Calculated properties

r²SCAN run on monoclinic WY2O6 finished: magnetic moment = 0.00 μ_B/atom
r²SCAN+rVV10 run on monoclinic Ga3SiCN3 (#6), (0 0 1) surface plane (remark: may be polar) finished: surface energy σ = 2.40 J m⁻²
r²SCAN+D4 run on monoclinic ordered ZrSe1.5S1.5 (#6) finished: formation energy from the elements = -1.31 eV per atom
the study of adsorption in HSE06+D4 (starting from r²SCAN's structures) run on Ca5ZnO6 (C2/m), (131) surface finished: adsorption energy ΔE_F calculated with HSE06+D4 = 0.797 eV
HSE run on SrWO4 (P4/nbm) finished: calculated band-gap energy = 5.36 eV
r²SCAN run on rhombohedral Ga2Co15Ce2 (#166) finished: compression modulus = 156 GPa
HSE06+D3 run on monoclinic PbBaI4 (#12) finished: calculated minimum direct band gap = 3.48 eV, calculated band gap in the presence of spin-orbit coupling = 2.70 eV, ρ = 5.33 g cm⁻³, formation energy with respect to competing phases = 69 meV atom⁻¹
HSE run on rhombohedral YCe6O12 (#148) finished: calculated band-gap energy = 0.18 eV
r²SCAN run on UAl3 (Pm-3m) finished: highest magnetic moment on any atom = 2.31 Bohr magnetons, saturation magnetic polarisation Js = 0.00 T, absolute DOS spin polarization at EF = 0.00 %, E(lowest non-FM order) − E(FM) = -150 meV per magnetic atom
r²SCAN run on trigonal Ge2Te3 (#162), (0001) surface plane finished: work function = 5.08 eV
r²SCAN run on cubic Ir7W (#225) finished: volume = 14.3 Å3/atom
HSE run on skutterudite Ir2Sn3S3 finished: calculated minimum direct band gap = 1.37 eV, calculated band gap in the presence of spin-orbit coupling = 1.34 eV
r²SCAN run on CaPdIn2 (Cmcm) finished: volume = 22.7 Å3/atom
r²SCAN run on orthorhombic NbTiB2 (#38) finished: magnetic moment = 0.00 μ_B/atom
r²SCAN run on B2 AuY finished: formation energy from the elements = -0.92 eV per atom
r²SCAN run on monoclinic In2Co2GeO8 (#12) finished: ρ = 6.64 g cm⁻³, formation energy with respect to competing phases = 28 meV atom⁻¹, E_coh per atom = 4.76 eV per atom